scalar-relativistic Hartree-Fock run on isolated system of one neutral manganese atom and one neutral mercury atom, lowest electronic state found, spin-unrestricted (remark: unlike r2SCAN's) finished: net number of unpaired spins at a separation of 1.2 Å = 5, net number of unpaired spins at a separation of 1.4 Å = 7, net number of unpaired spins at a separation of 1.6 Å = 7, net number of unpaired spins at a separation of 1.8 Å = 7, net number of unpaired spins at a separation of 2 Å = 7, net number of unpaired spins at a separation of 2.2 Å = 7
RPBE run on Mo₃Al [Pm3̄n, no. 223], Co incorporated on the Al sublattice (Co_Al) finished: on-site magnetic moment of the Co point defect, component along the net moment of the supercell = 1.30 μ_B
ωB97M-V//ωB97X-D3(BJ) run on gaseous ZrEt⁺, rearranged, cation of: ethylzirconium finished: spin degeneracy of the electronic ground state = 3
DFT-r2SCAN run on amorphous Ga-Zn oxide (Ga:Zn = 1:1), O atom (bonded to 2 Ga and 1 Zn; 3.27 Å from the defect) at an O vacancy (charge +2; the missing O was bonded to 1 Ga and 2 Zn; nearest metals Ga at 1.8 Å, Zn at 2.1 Å, Zn at 2.2 Å, Ga at 3.2 Å and Zn at 3.5 Å) (remark: not checked against measurements; a learned potential made the glass; without the cell's charged background, about 0.2 eV higher per unit of positive charge; with the core hole its sign may differ) finished: O 1s binding energy shift without final-state effects, relative to the O average in the defect-free film = 0.25 eV, initial-state O 1s core-level binding energy shift relative to the same atom in the defect-free structure = 0.12 eV
HSE06 on r²SCAN geometries run on In-Zn-O in the amorphous phase (In:Zn at. ratio 2:1), In atom (bonded to 6 O; 2.86 Å from the defect) at interstitial H (charge -1; as a hydroxyl; nearest metals Zn at 2.3 Å, Zn at 2.5 Å, In at 2.7 Å, In at 2.9 Å and In at 2.9 Å) (remark: such values missed their lab check, which had only other elements; a learned potential made the glass; it may ionize in a larger cell; metals trap two of the electrons, and in HSE06 such forms are almost never as stable as charge +1; includes a lasting rearrangement of the glass) finished: ¹¹⁵In NMR quadrupolar coupling parameter C_Q = -184 MHz
DFT-HSE06 run on wurtzite AlN alloyed with Li and P at 12.5% and 12.5% of the cation sites, respectively, stress-free, one quasi-random Al36Li6P6N48 cell (remark: not checked against measurements) finished: a-axis lattice parameter = 3.094 angstrom, c-axis length = 4.939 angstrom
r²SCAN+rVV10 run on bare W(110) surface, reaction ZrCl4 → ZrCl3* + Cl* at a full inhibitor layer of (dimethylamino)trimethylsilane (bound by SiMe3(NMe2) → SiC5H14N* + ½ H2; 2.0 per nm²), 1.48 nm² cell (remark: not checked against measurements; a higher saddle may lie on the way; an unconfirmed saddle; the inhibitors move aside, over an unknown barrier) finished: transition-state energy relative to the separated reactants = -1.53 eV, barrier height measured from the adsorbed state = 0.24 eV
DFT-PBEsol run on polar orthorhombic (Pca21) ZrO2 with Ge on 6.25% of the cation sites, (001) film at -3% biaxial strain, one quasi-random Zr30Ge2O64 cell, single domain, axis 1 the long one and 3 along the polarization as counted from fluorite (remark: not checked against measurements) finished: elastic modulus C44 = 82 GPa, elastic modulus C55 = 87 GPa, elastic modulus C66 = 135 GPa
rev-vdW-DF2 on r²SCAN+rVV10 geometries run on one Ag atom on free-standing pristine monolayer 1H-MoSe2 (remark: the same calculation in r2SCAN+rVV10 missed its lab check) finished: −ΔE_ads at the most stable site, relative to the free atom = 0.69 eV, saddle-point energy for permeation relative to the free atom = 3.48 eV
transition-state theory on ωB97M-V//PBE0-D3(BJ) run on gas-phase reaction Sn(NEtMe)4 + H2S → Sn(NEtMe)3(SH) + HNEtMe (remark: not checked against measurements; the reactants first form a complex; the barrier from the reactants' complex may be much higher) finished: log10 of the rate per molecule in s⁻¹ at a co-reactant partial pressure of 100 Pa and 200 °C = 1.8, log10 of the rate per molecule in s⁻¹ at a co-reactant partial pressure of 100 Pa and 300 °C = 1.8, log10 of the rate per molecule in s⁻¹ at a co-reactant partial pressure of 100 Pa and 400 °C = 1.8
r²SCAN+rVV10 run on Ge(100)-(2×1), OH + H on every dimer, non-alternating (all OH on the same side of the dimer row), reaction O-H* + SiMe3(NMe2) → O-SiMe3* + HNMe2 (first ligand exchange), 1.28 nm² cell finished: d(Si-O) of the new bond, product = 1.66 angstrom
optB88-vdW//rev-vdW-DF2 run on CH3F adsorbed on N-terminated ε-TaN(10-11) (remark: the same calculation in rev-vdW-DF2 missed its lab check on binding energies) finished: adsorption Gibbs free energy ΔG_ads(T, p) at T = 200 °C and p = 10 Pa, harmonic approximation = 0.23 eV, adsorption Gibbs free energy ΔG_ads(T, p) at T = 300 °C and p = 10 Pa, harmonic approximation = 0.44 eV, adsorption Gibbs free energy ΔG_ads(T, p) at T = 400 °C and p = 10 Pa, harmonic approximation = 0.66 eV